With GGA-PBEsol, we obtain for a (110) slab of HgZn2S3 (space group P21) (11.4 Å slab) an ionization potential (IP) of 5.9 eV.
Calculations on a (110) slab of Ta5W3 (space group P4/mmm) (4.6 Å slab) with HSE (remark: doubtful) yield a DOS within ~0.2 eV of EF of 0.523 states/eV per atom.
With HSE, we obtain for a neutral interstitial Li atom in CrPSe4 (space group P-1) (vs. pure elements, 36 atoms/cell) (remark: doubtful: it includes the strain energy of another functional's geometry) a formation energy E_f of -1.2 eV.
Calculations on a neutral Mo-on-Ta antisite in TaNbMo4P6 (space group P-6m2) (48-atom cell, from the pure elements) with DFT-LDA (remark: doubtful: it includes the strain energy of another functional's geometry) yield a formation energy E_f of 0.5 eV.